| Compound | Symmetry | Case | Method | Remark | Result |
|---|---|---|---|---|---|
| β-Si3N4 | P63/m | vacancy of N next to a vacancy of Si, on the N site with 3 Si neighbours at a mean 1.73 Å, net spin 2 μB at charge +1 and 1 μB at charge 0 | HSE | from an extrapolated curve; such barriers missed their lab check, and real ones can be far lower | ΔEb for hole capture, q = 0 (classical, from potential energy curves along the configuration coordinate) 0.04 eV |
| monoclinic HfO2 | P21/c | nitrogen interstitial defect, spin magnetic moments of 1 and 0 μB in charge states 0 and -1, respectively | r²SCAN | the host also self-traps holes; from an extrapolated curve; such barriers missed their lab check, and real ones can be far lower | ΔEb for hole capture, q = -1 (classical, from potential energy curves along the configuration coordinate) 0.08 eV |
| 4H-SiC | P63mc | B on Si's site next to a vacancy of Si, on the hexagonal site of Si and the hexagonal site of Si, net spin 3 μB at charge -2 and 2 μB at charge -3, in a metastable form at charge -3 | HISS | the spin is unsure; the pair isn't bound at some charges; from an extrapolated curve; such barriers missed their lab check, and real ones can be far lower | classical electron-capture energy barrier from the crossing of the configuration-coordinate curves, initial charge -2 0.02 eV |
| InGaZnO4 | P2/m | oxygen vacancy, cation-ordered model, O sublattice site surrounded by 3 In + 1 Zn at 2.12 Å on average, spin moment 1 μB at charge +1 and 0 μB at charge 0, higher-energy local minimum at charge 0 | HISS | one charge is never the lowest (negative U); one vibration describes it poorly; such barriers missed their lab check, and real ones can be far lower | classical electron-capture energy barrier from the crossing of the configuration-coordinate curves, initial charge +1 0.01 eV; Marcus barrier for electron capture in charge state +1 0.02 eV; ΔEb for hole capture, q = 0 (classical, from potential energy curves along the configuration coordinate) 0.84 eV; Marcus barrier for hole capture in charge state 0 0.82 eV |
| alpha-quartz SiO2 | P3221 | phosphorus replacing silicon next to the oxygen vacancy, overall spin moment 0 μB when the defect charge is +3, 1 μB when it is +2, metastable arrangement when it is +3 | DD-r2SCAN | the pair isn't bound at some charges; an unsure charge correction; the carrier changes its orbital on the way; such barriers missed their lab check, and real ones can be far lower | ΔEb for hole capture, q = +2 (classical, from potential energy curves along the configuration coordinate) 0.11 eV; Marcus barrier for hole capture in charge state +2 0.13 eV |
| wurtzite GaN | - | lithium replacing gallium next to the nitrogen vacancy, spin magnetic moments of 0 and 1 μB in charge states +1 and 0, respectively | HSE | one charge is never the lowest (negative U); such barriers missed their lab check, and real ones can be far lower | classical electron-capture energy barrier from the crossing of the configuration-coordinate curves, initial charge +1 0.15 eV; Marcus barrier for electron capture in charge state +1 0.17 eV; ΔEb for hole capture, q = 0 (classical, from potential energy curves along the configuration coordinate) 0.07 eV; Marcus barrier for hole capture in charge state 0 0.04 eV |
| α-Al2O3 | R-3c | interstitial Ru, net spin 1 μB at charge +3 and 0 μB at charge +2, in a metastable form at charge +2 | DD-r2SCAN | from an extrapolated curve; such barriers missed their lab check, and real ones can be far lower | ΔEb for hole capture, q = +2 (classical, from potential energy curves along the configuration coordinate) 1.15 eV |
| diamond cubic Si | Fd-3m | substitutional zinc atom next to a lithium interstitial defect, spin magnetic moments of 1 and 0 μB in charge states 0 and -1, respectively | HSE | the carrier changes its orbital on the way; from an extrapolated curve; such barriers missed their lab check, and real ones can be far lower | classical electron-capture energy barrier from the crossing of the configuration-coordinate curves, initial charge 0 0.78 eV; Marcus barrier for electron capture in charge state 0 1.19 eV; Marcus barrier for hole capture in charge state -1 0.03 eV |